| Crystal | Symmetry | Functional | Volume [Å³/atom] |
|---|---|---|---|
| La8Sb4AsS3 | C2/m, No. 12 | PBEsol | 30 |